Computed values

Calculations on the Hf2Fe9Ge4Si2 (01-12) surface (R-3m, no. 166) with r2SCAN meta-GGA yield a surface energy of 1.70 J/m2.
Calculations on the Pd15P2 (10-14) surface (R-3, no. 148) with r2SCAN meta-GGA yield a surface energy of 1.50 J/m2.
Calculations on the MgB12H10 (011) surface (Imma, no. 74) with r2SCAN meta-GGA (remark: may be polar) yield a surface energy of 0.54 J/m2.
With r2SCAN meta-GGA, we obtain for the Cu3NbS4 (105) surface (I-4, no. 82) a surface energy of 0.40 J/m2.
With r2SCAN meta-GGA, we obtain for the (101) surface of ZrSnS3 (Pnma) a surface energy of 0.13 J/m2.
Calculations on the Mn2GaGe (100) surface (I4/mmm, no. 139) with r2SCAN meta-GGA yield a surface energy of 0.88 J/m2.
Calculations on the AlPO4 (211) surface (P4/m, no. 83) with r2SCAN meta-GGA yield a surface energy of 0.21 J/m2.
With r2SCAN meta-GGA, we obtain for the V12Cu3Ga4AlN4 (111) surface (P1, no. 1) a surface energy of 2.55 J/m2.